Simulation summary

Mo₅Nb₃ (space group Im-3m), neutral niobium monovacancy, 32-atom cell by GGA-PBEsol => DOS near E_F (about ±0.4 eV) 0.690 states/eV per atom
Pt₇Co₅ (space group Cm), neutral platinum on the cobalt site (site 3 of 5), 36-atom cell by GGA-PBEsol => average outward displacement of the defect's nearest neighbors 0.042 Å, maximum host-atom displacement 0.076 Å
Mg2Cd4HgSe7 (space group R3m), I substituting for Se (site 3 of 7), 1 in 28 by HSE => computed largest gap near E_F 1.337 eV, computed energy separation between the highest filled and lowest empty states 0.000 eV
RbCl₃ (space group P-1), bromine substituting for chlorine (site 2 of 3), 1 in 18 by PBE0-1/3 => computed largest gap near E_F 5.363 eV, computed energy separation between the highest filled and lowest empty states 5.363 eV
MoNi5 (space group F-43m), Pb substituting for Mo, 1 in 4 by OFR2 (remark: doubtful: it includes the strain energy of another functional's geometry) => substitution energy 1.06 eV
Rh₂LaSrN₂ (space group P-4m2), neutral strontium monovacancy, 24-atom cell, from the pure elements by vdW-DF-cx (remark: doubtful: it includes the strain energy of another functional's geometry) => ΔE_f 4.68 eV
ZrSnS4 (space group C2/c), sheet, 2 layers by DFT-LDA => EA 6.02 eV
tin(IV) sulfide (space group Fd-3m), magnesium substituting for tin, 25% Mg by r²SCAN => a 10.42 Å, average bond length at the dopant site (6 nearest neighbors) 2.607 Å, per-atom volume change ΔV/V_0 -0.741 %
Mn₂CuS₄ (space group I4₁/amd), germanium substituting for manganese, 1 in 8 by HSE (remark: doubtful: the cells may differ in a second way, such as a distortion that only some of them made, so their differences needn't come from the stated change) => substitution energy 0.96 eV
Ga₃In₃Fe₂Sc₈ (space group I4/mmm) by GGA-PBEsol => ΔH_f -0.46 eV/atom
CoFe₆Ge (space group R-3m) by PBEsol+DMFT => largest long-lived d-shell local moment in the paramagnetic state 2.236 μ_B, largest instantaneous d-electron local moment 2.560 μ_B
AuSc₂Mg (space group P4/mmm) by r²SCAN => a 4.768 Å, c-axis length 3.580 Å
hafnium monosulfide(110) (space group I4₁md), 11.9 Å film by HSE => computed E_g (direct) 0.397 eV
Ge₃SSeTe (space group Cm) by DFT-LDA => V/N 22.2 Å3/atom
Pt₄S₃Se₃Te₂ (space group P1) by r²SCAN+D3(BJ) => DOS near E_F (about ±0.4 eV) 0.258 states/eV per atom
VSe₅ (space group Cmcm), 2D sheet, 1 layer by MS-B86bl (remark: doubtful: it includes the strain energy of another functional's geometry) => ΔH_f -0.35 eV/atom